First-principles data

1. ferroelectric Pca2_1 Hf0.5Zr0.5O2(111) film sandwiched between Ru(0001) electrodes under short-circuit conditions, 6 cation planes thick, ordered alloy, hcp Ru strained to fit the film, abrupt single-domain model, polarization counted from cubic fluorite, with 1/4 O removed for each outermost cation at its top interface: TASK on r2SCAN+rVV10 geometries (remark: not checked against measurements) difference between the polarities in the two interfaces' mean electron barrier (polarized up minus down) -0.03 eV
2. a-InGaZnO (In:Ga:Zn = 1:3:2), In atom (neighbours O at 2.02, 2.05, 2.07 and 2.08 Å; H at 2.25 Å; nearest metal Zn at 2.88 Å; 2.25 Å from the defect) at interstitial H (charge 0; as H on metal; nearest metals In at 2.2 Å, Ga at 2.7 Å, Ga at 2.9 Å, Zn at 3.0 Å and Zn at 3.0 Å): HSE06 on r2SCAN geometries (remark: a learned potential made the glass; this form is never the stable one in HSE06) net s spin on the atom (in its PAW sphere) -0.012 electrons, net p spin on the atom (in its PAW sphere) -0.006 electrons, net d spin on the atom (in its PAW sphere) 0.014 electrons
3. clean Ru(0001) surface, reaction [C4H9S]* + Ru(chd)(CO)3 → [C4H9S]Ru(chd)(CO)2* + CO (Ru(chd)(CO)3 = tricarbonyl(1,3-cyclohexadiene)ruthenium) at a full inhibitor layer of butanethiol (bound by BuSH → C4H9S* + ½ H2; 5.7 per nm²), less one molecule per cell,, 1.57 nm² surface unit cell, gas-phase pressure of 10 Pa: transition-state theory on r2SCAN+rVV10 (remark: not checked against measurements; from a constrained structure, not a true saddle; the final products' energy is unknown; the top may be a constrained point on the way into the layer; with estimated vibrations) log10 of the net rate per site in s⁻¹, ignoring competing reactions (150 °C) -37.6, log10 of the net rate per site in s⁻¹, ignoring competing reactions (250 °C) -30.8, log10 of the net rate per site in s⁻¹, ignoring competing reactions (350 °C) -26.2
4. Al_Ru substitution at the CSL Σ9 (221)[1-10] symmetric tilt boundary in RuAl (CsCl structure), one antisite atom per 0.80 nm²: RPBE (remark: not checked against measurements) segregation energy from a substitutional site in bulk RuAl (negative if bound) (most stable site) -0.85 eV
5. YAG (Al5Y3O12) (Ia-3d), tungsten substituting for yttrium (WY): HSE06 distance from the W atom to its nearest neighbour, O (charge +3) 2.03 Å, displacement of the W atom from the lattice site (charge +3) 0.01 Å, distance from the W atom to its nearest neighbour, O (charge +2) 2.08 Å, displacement of the W atom from the lattice site (charge +2) 0.00 Å, distance from the W atom to its nearest neighbour, O (charge +1) 2.17 Å, displacement of the W atom from the lattice site (charge +1) 0.00 Å
6. InGaZnO4 (amorphous, quench rate = 270 K/ps), O atom (bonded to 2 In and 1 Ga; 3.66 Å from the defect) at an O vacancy (charge +2; the missing O was bonded to 1 In, 1 Ga and 1 Zn; nearest metals Zn at 2.0 Å, In at 2.3 Å, Ga at 2.5 Å, Zn at 3.1 Å and In at 3.3 Å): HSE06 on r2SCAN geometries (remark: such values missed their lab check; a learned potential made the glass) quadrupole coupling C_Q of ¹⁷O 6.11 MHz
7. thermal rhodium ALD on Rh(111) with CpRh(ethylene)2 pulsed first and N2O second, doses: 10 Pa for 2 s then 100 Pa for 10 s, with 5 s purges: a mean-field microkinetic model on rev-vdW-DF2 (worse than guessing on published processes) (remark: this model missed its lab check; the model has no sink for the precursor's carbon, so any that stays limits growth; self-limited growth) net Rh growth per cycle (300 °C) 2.6 atoms/nm², net Rh growth per cycle (400 °C) 3.3 atoms/nm²
8. monoclinic HfO2, vacancy–zirconium complex (VO–ZrHf), O site surrounded by 4 Hf atoms averaging 2.20 Å away, m_tot(q = -1) = 1 μB, m_tot(q = -2) = 0 μB: r2SCAN (remark: the spin is unsure; one charge would lose its carrier to a band; such values missed their lab check) relaxation energy (charge -1, from the geometry of charge -2) 0.57 eV, Huang Rhys factor (charge -1, from the geometry of charge -2) 13, effective phonon energy (charge -1, along the -1/-2 configuration coordinate) 29 meV, relaxation energy (charge -2, from the geometry of charge -1) 0.45 eV, Huang Rhys factor (charge -2, from the geometry of charge -1) 10, effective phonon energy (charge -2, along the -1/-2 configuration coordinate) 26 meV
9. gas-phase reaction Ag(hfac)(OH2) → Ag(hfac) + H2O, hfac: hexafluoroacetylacetonato: r2SCAN-D4//PBE0-D3(BJ) (remark: not checked against measurements) bond dissociation enthalpy at 298 K 67.9 kJ/mol
10. interstitial H near the interface of Si4O5N2 on Si(001), 0.9 Å into the Si from interface 2, bonded to 1 N at charge +1, bonded to 1 Si at charge -1, Fermi level at the VBM of Si, against H2 molecules: r2SCAN (remark: one site in one model; not checked against measurements) formation energy (charge +1) 0.37 eV, formation energy (charge 0) 1.33 eV
11. vapor-phase elimination of atomic F from IrFCl2 to give IrCl2: r2SCAN-D4//ωB97X-D3(BJ) (remark: not checked against measurements) bond dissociation energy at 0 K 3.46 eV
12. Ta_Ti at the 180° domain wall parallel to (100) in the tetragonal phase of PbTiO3, epitaxially strained to SrTiO3 (a and b fixed), charge state q = +1, defect at fractional coordinates (0.5, 0.5, 0.5) of the non-polar parent cell, one defect per 65 Å² of wall, planar wall motion: HSE06 on r2SCAN+rVV10 geometries (remark: not checked against measurements; uncorrected for its images' field, which can attract the wall; may not be converged with the cell's length) barrier for the wall to step through the defect (easier direction) 0.355 eV, barrier for the wall to step through the defect (harder direction) 0.355 eV, highest overall climb for the wall to pass the defect (easier direction) 0.452 eV, highest overall climb for the wall to pass the defect (harder direction) 0.454 eV
13. a free-standing (011) film of 8 cation layers cut from polar orthorhombic (Pca21) ZrO2, polar axis c, 1×2 cell, with 3 × (F⁻ added on the positive face and O replaced by F on the negative face) per 76 Å² cell: PBEsol on r2SCAN+rVV10 geometries (remark: not checked against measurements) energy of the crystal that it was cut from relative to the bulk monoclinic (P21/c) phase 52.3 meV per cation
14. the gas-phase dissociative ionization e⁻ + TaCl4 → TaCl3⁺ + Cl + 2 e⁻: PBE0-D3(BJ)//ωB97X-D3(BJ) (remark: not checked against measurements) thermochemical threshold energy at 0 K 11.92 eV
15. gaseous PtBr3: PBE0-D3(BJ) shortest Pt-Br distance (centre to ligand) 2.291 Å, longest Pt-Br distance (centre to ligand) 2.322 Å, intrinsic atomic orbital charge on the central Pt 0.62 e, Bader charge on the central Pt 0.51 e
16. TiZrPb2O6 (R3m), antimony substituting for lead (SbPb), Wyckoff 3a site with 9 O neighbours, mean distance 2.77 Å, under the most favourable growth conditions, Δμ_Sb = -0.06 eV and Δμ_Pb = -0.06 eV relative to the elemental phases: r2SCAN with HSE06 band edges (remark: not checked against measurements) formation energy with Fermi level at valence band top (charge +3) -2.90 eV, formation energy with Fermi level at valence band top (charge +2) -1.92 eV, formation energy with Fermi level at valence band top (charge +1) -1.60 eV, formation energy with Fermi level in mid gap 0.34 eV
17. AsH3 adsorbed on fluorinated α-Al2O3(0001), with 15.3 bridging F per nm², coverage 0.73 per nm², intact: r2SCAN+rVV10 (remark: not checked against measurements) adsorption energy (negative if bound) -0.16 eV
18. *MoF6 → *MoF5 + *F over Mo(110): harmonic transition-state theory on r2SCAN+rVV10//rev-vdW-DF2 (remark: the same calculation in rev-vdW-DF2 missed its lab check on barriers; an adsorbed state has a lower form, perhaps behind a barrier; the saddle is mainly another motion than the bond's breaking) log10 of the forward rate constant in s⁻¹ (200 °C) 7.2, log10 of the forward rate constant in s⁻¹ (300 °C) 8.2, log10 of the forward rate constant in s⁻¹ (400 °C) 9.0
19. Ti(N(CH3)2)2(HCl)(NH2)Cl adsorbed on N/Ti-terminated TiN(100): rev-vdW-DF2 net Bader charge on the adsorbate -0.72 e, work function change on adsorption (one adsorbate per 1.34 nm²) 0.06 eV, highest harmonic wavenumber of the adsorbate 3462 cm-1
20. gaseous GeCl4(py), name: tetrachloro(pyridine)germanium: r2SCAN-D4//ωB97X-D3(BJ) (remark: not checked against measurements) vertical ionization energy 9.46 eV, vertical electron affinity 0.89 eV, adiabatic electron affinity (the anion is in loosely held pieces) 2.22 eV, anion vertical detachment energy (the anion is in loosely held pieces) 3.87 eV
21. amorphous SiO2 with 4.1 OH per nm², tetrakis(tert-butoxo)hafnium adsorbed on a full inhibitor layer of acetic acid (bound by AcOH + OH* → C2H3O2* + H2O; 3.4 per nm²), 1.45 nm² cell: transition-state theory on rev-vdW-DF2//r2SCAN+rVV10 (remark: not checked against measurements; one patch of a glass that a learned potential made; the slab has a lower form; with estimated vibrations) log10 of the rate constant of molecular desorption in s⁻¹ (150 °C) 11.5
22. a-In-Ga-O (cation ratio In:Ga = 1:1), In atom (bonded to 6 O at 2.12 to 2.37 Å), no defects, quench #4: r2SCAN (remark: such values missed their lab check, which had only other elements; a learned potential made the glass) quadrupole coupling C_Q of ¹¹⁵In -175 MHz, field-gradient asymmetry η 0.49
23. zinc-blende InP, zirconium substituting for indium (ZrIn), [defect] = 1×10²⁰ cm⁻³, q = +1, ignoring scattering from mobile carriers: r2SCAN + T-matrix and Boltzmann transport (remark: this method missed its lab check on dopants that give free carriers) lattice thermal conductivity at 300 K (with only the defect's mass change) 55.9 W/(m K)
24. a-Ta2O5 (4.7 OH/nm²), reaction [C4H9S]* + MoO2Cl2 → Cl* + [C4H9S]MoO2Cl at a full inhibitor layer of butanethiol (bound by BuSH + OH* → C4H9S* + H2O; 3.1 per nm²), surface cell area 1.27 nm²: HSE06-D3(BJ)//r2SCAN+rVV10 (remark: not checked against measurements; one patch of a glass that a learned potential made; the slab has a lower form) reaction energy (from the separated reactants to the adsorbed products) -1.35 eV, reaction energy (from the separated reactants to the separated products) 0.09 eV